Simulation summary

When ScSe3 (space group Cmcm) (+1.2% uniaxial strain along [010]) is calculated with rev-vdW-DF2, the volume is 21.4 Å³ per atom.